Computed values

Q: What does AM05 give for tetragonal In3Sn in I4/mmm?
A: The density of states within about 0.2 eV of the Fermi level is 0.425 states/eV per atom and the mean Fermi velocity is 12.01 10⁵ m/s.

Task: estimate the PBEsol result for rhombohedral AlInMgO4 in R3m (at 4.5 GPa).
Answer: change in volume -2.514 %

Task: estimate the PET-MAD-S 1.6 (machine-learned potential) result for cubic AlBi3N4 in P-43m.
Answer: formation energy 0.42 eV per atom

Task: estimate the PBE result for rhombohedral In3N5Y2 in R-3m (fixed Y2Sc3N5 cell).
Answer: electron effective mass 0.18 electron masses